First-principles data

compound, space group, method, remark, alloy formation enthalpy from the P4/mmm parent compounds Ba₆GaBiO₂ and Sr₆GaBiO₂ [meV per atom]
BaSr₅GaBiO₂, "P4/mmm, #123", SevenNet-l3i5 (machine-learned potential), doubtful: the cell and its end members may not have kept one structure, 12.46